DFT results

Compound, Symmetry, System, Method, Remark, Result
RhCl(CO)* → RhCl* + CO* on Rh(211), -, -, rev-vdW-DF2, this method missed its lab check, activation barrier relative to the adsorbed reactant 0.28 eV
solid Li8(OtBu)8, -, "molecular crystal, SG I-4, 1 f.u./primitive cell", rev-vdW-DF2, "the crystal's structure is less sure, from a coarse mesh", average Li–O bond length 1.921 Å; mean bridged Li-Li distance 2.463 Å; closest approach of hydrogen atoms in different molecules 2.39 Å; shortest intermolecular d(C···H) 2.99 Å; closest approach of carbon atoms in different molecules 3.73 Å
PbNbS2, P63/mmc, r2SCAN structure, HSE06 + Boltzmann transport with a constant relaxation time, the same calculation in r2SCAN missed its lab check on Hall coefficients for a constant mean free path; so anisotropic that a polycrystal's value can lie far from the mean, "295 K ordinary Hall coeff. (low field, B along a, − for electrons, + for holes) 3.00 ×10⁻¹⁰ m³/C; ordinary Hall coefficient R0 in the low-field limit (T = 295 K, H ∥ c, negative for electrons) 1.28 ×10⁻¹⁰ m³/C; direction-averaged ordinary low-field Hall coefficient RH at 295 K (negative for electrons) 2.43 ×10⁻¹⁰ m³/C"
bare (100) face of TiN, -, "reaction [C2H3O2]* + RuCp2 → C5H5* + [C2H3O2]Ru(C5H5)* (RuCp2 = bis(cyclopentadienyl)ruthenium) at a full inhibitor layer of acetic acid (bound by AcOH → C2H3O2* + ½ H2; 5.6 per nm²), slab cell with a surface area of 1.78 nm²", rev-vdW-DF2//r²SCAN+rVV10, "not checked against measurements; from a constrained structure, not a true saddle", transition-state energy relative to the separated reactants 3.75 eV; energy barrier with respect to the adsorbed state 4.16 eV
amorphous In-Ga-Zn-O (In:Ga:Zn = 1:2:1), -, "O atom (bonded to 1 In and 2 Ga; 3.98 Å from the defect) at an O vacancy (charge 0; the missing O was bonded to 1 Ga and 3 Zn; nearest metals Zn at 1.5 Å, Zn at 1.6 Å, Zn at 1.6 Å, Ga at 2.7 Å and In at 3.5 Å)", LAK on r²SCAN geometries, such values missed their lab check; a learned potential made the glass, oxygen-17 quadrupolar coupling C_Q 4.92 MHz
clean Cu(111) surface, -, "HfCl4 adsorbed on a full inhibitor layer of acetylacetone (enol) (bound by Hacac → C5H7O2* + ½ H2; 2.7 per nm²), less one molecule per cell,, slab cell with a surface area of 1.48 nm²", transition-state theory on r²SCAN+rVV10, "not checked against measurements; its electronic state is in doubt; the inhibitors move aside, over an unknown barrier; with estimated vibrations", "Arrhenius activation energy of molecular desorption at 250 °C 2.24 eV; log10 of the pre-exponential factor for molecular desorption in s⁻¹ at 250 °C 16.8; lg(k_des/s⁻¹), molecular desorption, T = 150 °C -9.8; lg(k_des/s⁻¹), molecular desorption, T = 250 °C -4.7; lg(k_des/s⁻¹), molecular desorption, T = 350 °C -1.3"
monoclinic HfO2, -, "tungsten interstitial defect (W_i), charge -1, spin 1/2, about C1 symmetry, nucleus: O with 4 Hf at 2.15 to 2.30 Å and 1 W at 2.28 Å, 2.28 Å from the atom with the most spin", r²SCAN on HSE06 geometries, -, e²qQ/h for ¹⁷O -2.04 MHz; atomic spin population (Voronoi partitioning) 0.028 electrons
gas-phase reaction SeEt2 + HF → SeEtF + C2H6, -, -, transition-state theory on CCSD(T)//PBE0-D3(BJ), not checked against measurements; the barrier from the reactants' complex may be much higher, log10 of the effective first-order rate constant in s⁻¹ for 100 Pa of coreactant at 200 °C -31.3; log10 of the effective first-order rate constant in s⁻¹ for 100 Pa of coreactant at 300 °C -25.2; log10 of the effective first-order rate constant in s⁻¹ for 100 Pa of coreactant at 400 °C -20.9
amorphous SiO2 with 1.4 free OH per nm², -, "etch step (*O)3SiF + HF(g) + HF(g) → (*O)2SiF2 + *OH + HF(g) (HF breaking the Si-O back bond, with a second HF as the proton's relay), at the Si that starts bonded to F at 1.58, O at 1.62, O at 1.64 and O at 1.66 Å, whose 1.66 Å bond breaks, 1.45 nm² cell", r²SCAN+rVV10, "one patch of a glass that a learned potential made; one site of one small amorphous model; the surface is metastable, as it has a lower form", "highest occupied energy level of the slab relative to vacuum after the reaction step and removal of any gaseous product -8.28 eV; lowest unoccupied energy level of the slab relative to vacuum after the reaction step and removal of any gaseous product -2.28 eV; change in outward dipole moment per cell after the reaction step and removal of any gaseous product, relative to the surface before the step -0.15 e Å"
one Ru adatom on the Ta(110) surface biaxially compressed by 3%, -, -, r²SCAN+rVV10, not checked against measurements, "surface migration energy by the hopping mechanism, easiest direction 0.634 eV"
"Al0.67Sc0.33N (wurtzite), Ga content 8.33% of cation sites", -, "(0001) growth plane, +1% biaxial strain, disorder represented by a single quasi-random Al28Sc16Ga4N48 supercell", r²SCAN+rVV10, -, average Born effective charge of N perpendicular to the c axis -2.76 e; mean Z*33 of N (3 ∥ c) -2.96 e
interstitial O near the interface of HfO2/SiO2 on Si(110), -, "0.7 Å into the amorphous SiO2 from interface 3, the second interface of SiO2 with HfO2, bonded to 1 Hf + 1 O at charge 0, bonded to 3 Hf at charge -2, Fermi level at the VBM of Si, against O2 molecules", HSE06, one site in one model; the defect moves or rebonds away from this site; its depth differs with its charge; not checked against measurements, formation energy (q = -2) -0.66 eV
β-N4Si3, -, "phosphorus-vacancy pair (PSi–VN), charge -1, spin 1/2, on the N site with 3 Si at a mean 1.74 Å, about C1 symmetry, nucleus: Si with 4 N at 1.73 to 1.74 Å, 5.03 Å from the atom with the most spin", PBEsol on HSE06 geometries, this charge is never the stable one, atomic spin population (Voronoi partitioning) 0.015 electrons
180° domain wall of (110) orientation in Hf0.5Zr0.5O2 in its polar orthorhombic Pca2_1 structure, -, "with the tetragonal pattern kept and the polar layers shifted by half a cell, cations ordered in planes that alternate along b", LDA on r²SCAN+rVV10 geometries, not checked against measurements; the cell's two walls differ, "areal energy density of the domain wall 412.7 mJ/m²; wall-migration barrier for the entire wall advancing one step, each O staying in its own cation tetrahedron 34.3 mJ/m²"
a-InGaZnO4 at a low density of 5.24 g/cm³, -, "O atom (bonded to 1 In, 1 Ga and 1 Zn; 2.68 Å from the defect) at an O vacancy holding two H (charge 0; as two H on metals; the missing O was bonded to 2 Ga and 2 Zn; nearest metals Ga at 1.8 Å, Zn at 2.1 Å, Ga at 2.7 Å, Zn at 2.7 Å and Zn at 3.6 Å)", LAK on r²SCAN geometries, such values missed their lab check; a learned potential made the glass; includes a lasting rearrangement of the glass, oxygen-17 quadrupolar coupling C_Q 5.01 MHz
gaseous OsOF4, -, name: tetrafluorooxoosmium, binary-encounter-Bethe (BEB) theory on Hartree-Fock orbitals with an ωB97M-V threshold, not checked against measurements; its ionization threshold is unsure; Hartree-Fock's electronic state may differ from DFT's, Maxwellian-averaged ionization rate coefficient at an electron temperature of 2 eV 2.8e-17 m³/s; Maxwellian-averaged ionization rate coefficient at an electron temperature of 3 eV 3.4e-16 m³/s; Maxwellian-averaged ionization rate coefficient at an electron temperature of 5 eV 3.7e-15 m³/s; Maxwellian-averaged ionization rate coefficient at an electron temperature of 10 eV 3.1e-14 m³/s
Cu at the Σ11 (113)[1-10] symmetric tilt grain boundary in fcc Ir, -, "substituting for Ir, 8.16 solute atoms per nm²", PBEsol with spin–orbit coupling + Landauer transport, the same calculation in r2SCAN missed its lab check on pure metals' clean boundaries; may not be converged, solute-induced increase in specific grain boundary resistance 0.257 fΩ m²; AR 0.585 fΩ m²; average reflection probability R 53.1 %; areal Landauer conductance 0.9081 ×10¹⁵ S/m²
the gas-phase reaction SiCl3(NEt2) → SiCl2(NEt2) + Cl, -, -, PBE0-D3(BJ), -, reactant Si-Cl distance to the leaving group 2.049 Å; total Wiberg-Mayer bond order to the leaving ligand 0.85; relaxed force constant (1/compliance constant) of the scissile bond 269 N/m; Bader charge of the leaving ligand in the reactant -0.77 e; vertical electronic dissociation energy (unrelaxed fragments) 460 kJ mol⁻¹
clean ZnO(10-10) (wurtzite), -, "reaction SiMe3(NMe2) → SiMe3* + NMe2* (dissociative adsorption), lateral cell area of 1.34 nm²", HSE06-D3(BJ)//r²SCAN+rVV10, "r2SCAN+rVV10 missed its lab check on barriers; a structure isn't fully relaxed; charge probably enters the slab's conduction band, so it's sensitive to the k-mesh and method", reverse activation energy 0.45 eV
Al–Br bond scission on Al-terminated Al3Ta(110) (*Al(N(CH3)2)Br2 → *Al(N(CH3)2)Br + *Br), -, -, harmonic transition-state theory on rev-vdW-DF2, this method missed its lab check on barriers, "log10(k1/s⁻¹), forward step, T = 200 °C 7.5; log10(k1/s⁻¹), forward step, T = 300 °C 8.4; log10(k1/s⁻¹), forward step, T = 400 °C 9.0; 300 °C reverse rate constant per site at unit coverages, log10(k/s⁻¹) 11.3; log10 of the reaction probability per gas-surface collision at 300 °C 0.0"
nitrogen substituting for oxygen in amorphous gallium zinc oxide with Ga:Zn = 2:1, -, "O position with first-shell Ga at 1.84, 1.86, 1.89 Å in the undefected host, EF at the CB minimum, (1/2)N2 and (1/2)O2 as energy references", HISS, "a learned potential made the glass; not checked against measurements, and a related check on crystals missed; one site in one model", "defect formation energy, q = +1 6.51 eV; defect formation energy, q = -1 3.30 eV"
gaseous OsI⁻, -, "quintet, anion of: osmium monoiodide", PBE0-D3(BJ)//ωB97X-D3(BJ), "the triplet is spin-contaminated, so the true gap may differ much", electronic energy of the S = 1 state relative to the S = 2 state 0.60 eV
wurtzite GaN, P63mc, Ti on Ga's site, HSE06, a further charge may be stable; this method missed its lab check, highest stable charge state 1 e; lowest thermodynamically stable charge state 0.00 e
gaseous Be(NEt2)2, -, -, PBE0-D3(BJ), -, electric dipole moment 0.17 D; E_HOMO -5.96 eV; calculated HOMO-LUMO energy gap 5.76 eV; ZPE correction to the electronic energy 734.0 kJ mol⁻¹; entropy at 298 K and standard pressure 510 J/(mol K); harmonic IR peak position of the most intense band 2961 cm⁻¹
SiH3F* on tetragonal MoSi2(110) (Mo/Si termination), -, -, detailed balance with unit sticking on RPBE//rev-vdW-DF2, the same calculation in rev-vdW-DF2 missed its lab check on binding energies, log₁₀ of the desorption rate coefficient in s⁻¹ at 200 °C 9.1; log₁₀ of the desorption rate coefficient in s⁻¹ at 300 °C 10.3; log₁₀ of the desorption rate coefficient in s⁻¹ at 400 °C 11.1
H3O⁺-mediated Si–C bond hydrolysis in Si(OSiH3)2(OH)–CH3 (low-k SiCOH cluster model) in aqueous solution, -, "reactants plus 3 explicit H2O, etchant conc. 1 M, dissociative mechanism", ωB97M-V/SMD//B3LYP-D4, "this method missed its lab check; in ωB97M-V/SMD it lies below a neighboring minimum, so is no barrier from that side; probably too high, as the hydronium must stay beside the bond", "Gibbs energy of the second transition state relative to the separated reactants (Si-C forms and H transfer, 25 °C) 182.9 kJ/mol"
Na-Ga co-doped wurtzite ZnO with 25% Na and 25% Ga on the cation sites, -, "0 GPa, one Zn24Na12Ga12O48 quasirandom supercell, spatially uniform +P to −P switching through P6_3/mmc", r²SCAN+rVV10, -, average volume per cation in the transition-state structure 23.36 Å^3; saddle-point c/a ratio 1.270; calculated energy gap (at the transition state) 0.8 eV
"F-terminated Si(100)-(2×1), one F per dimer atom", -, "etch step (*Si)SiF3 + HF(g) → *SiH + SiF4(g) (HF breaking the last Si-Si back bond; once the site has reacted with 2 F2), A = 1.18 nm² per surface cell", rev-vdW-DF2//r²SCAN+rVV10, not checked against measurements, "adsorption energy of the reactant in the initial state, negative when bound -0.20 eV; E_rxn, isolated reactants to isolated products -1.47 eV; ΔE_rxn (separated reactants → adsorbed products, before desorption) -1.77 eV; ΔE_des of the gaseous product 0.29 eV"
reaction Mg(SiH3)Cl(g) → Mg(SiH3)(g) + Cl(g), -, -, B2GP-PLYP-D3(BJ)//ωB97X-D3(BJ), not checked against measurements, 0 K bond dissociation energy 4.78 eV
Sn_In-H complex near the a-Al2O3/a-In3GaZn2O8 interface, -, 0.0 Å into the a-Al2O3 from interface 1, HSE06, one site in one model, total spin moment in charge state +2 0.00 μB
substitutional Zn at a site 3.1 Å below the W(100) surface, -, -, BEEF-vdW on rescaled rev-vdW-DF2 geometries, the same calculation in rev-vdW-DF2 missed its lab check on pure metals, substitution energy of Zn for W relative to bulk Zn and bulk W 1.17 eV; energy of segregation from the corresponding site 4.6 Å deep to this site (negative if favorable) -0.32 eV
Hf4NiP, P4/mcc, r2SCAN-relaxed structure, r²SCAN with spin–orbit coupling + Boltzmann transport with a constant mean free path, the same calculation in r2SCAN missed its lab check; a component's sign depends on the scattering that is assumed, "295 K ordinary Hall coeff. (low field, B along a, − for electrons, + for holes) -0.341 ×10⁻¹⁰ m³/C; ordinary Hall coefficient R0 in the low-field limit (T = 295 K, H ∥ c, negative for electrons) -6.86 ×10⁻¹⁰ m³/C; direction-averaged ordinary low-field Hall coefficient RH at 295 K (negative for electrons) -2.51 ×10⁻¹⁰ m³/C"